compound  space group  system  method  result
B19 TiPt  Pmma  +4.5% uniaxial strain along [010], other dimensions held  PBEsol  density of states N(E) averaged over approximately E_F ± 0.2 eV 1.197 states/eV per atom; Fermi-surface average of v_F 2.734 10⁵ m/s; elastic strain energy 32.45 meV/atom; uniaxial stress σ (positive in tension) 14.04 GPa
Pd3In4  C2/m  on the lattice of Au3In4  PBEsol  density of states N(E) averaged over approximately E_F ± 0.2 eV 0.476 states/eV per atom
Ir-Ni-Cu compound Ir₄NiCu  P3m1  at the lattice parameters of Co₄NiCu  LDA  density of states N(E) averaged over approximately E_F ± 0.2 eV 0.862 states/eV per atom
CrRb₂Cl₂Br₂  I4/mmm  -  PBEsol  density of states N(E) averaged over approximately E_F ± 0.2 eV 0.143 states/eV per atom; spin polarization near the Fermi level 100 %; largest on-site spin moment 3.635 μB
palladium silicide PdSi₂  Pnnm  -  OFR2  density of states N(E) averaged over approximately E_F ± 0.2 eV 0.302 states/eV per atom; relative total energy (C2/m phase taken as zero) -62.56 meV/atom
Ir-Ni compound Ir₃Ni  P4/mmm  -  r2SCAN  density of states N(E) averaged over approximately E_F ± 0.2 eV 1.024 states/eV per atom; Fermi-surface average of v_F 4.489 10⁵ m/s
Sc-Ni-Ga-Al compound Sc₃NiGa₂Al₃  P-62m  -  SCAN  density of states N(E) averaged over approximately E_F ± 0.2 eV 0.281 states/eV per atom
Ga₂Se₂Te  R3m  at the lattice parameters of Sb₂Se₂Te  r2SCAN+rVV10  density of states N(E) averaged over approximately E_F ± 0.2 eV 0.338 states/eV per atom